r2SCAN run on InTi3C2 MAX phase finished: mean ε2 over 800–2500 nm (interband only, no Drude term) = 24
r2SCAN run on Ru4Zr3Hf (Pmmm) finished: mean ε2 over 800–2500 nm (interband only, no Drude term) = 29